First-principles data

## Mg₂PdZn [P4/mmm]
revPBE results
density of states within about 0.2 eV of the Fermi level: 0.297 states/eV per atom

## GeSi₂O₆ [C2]
HSE06@PBE results
theoretical band gap: 6.7 eV

## NiBiP [Pca2₁]
PBEsol results
volume: 18 Å³/atom

## In₃AsSb₂ [I4̄m2]
PBE results
energy of formation: -0.1 eV/atom

## Na5Cl3Br2 [C2/m]
PBEsol results
shortest distance between two atoms: 2.776 Å

## InN, magnesium atom occupying an indium lattice site (Mg(In)), on 1 of 18 sublattice sites
r2SCAN results
substitution energy: -0.1 eV

## rocksalt PbTe, (110) face, 11.4-Å-thick slab
LDA results
ionization energy: 4.8 eV
experiment: PbTe (Fm-3m): ionisation energy = 5 eV (sum of gap and electron affinity)

## Ti2AlGaO6 [R3]
MACE-MPA-0 (machine-learned potential) results
volume: 10 Å³/atom